First-principles data

Formula, Symmetry, Case, Method, DOS near EF (about ±0.4 eV) [states/eV per atom]
Hf4Zr3C7, R3m, "neutral Hf vacancy (site 2 of 4), 42-atom cell", WC, 0.270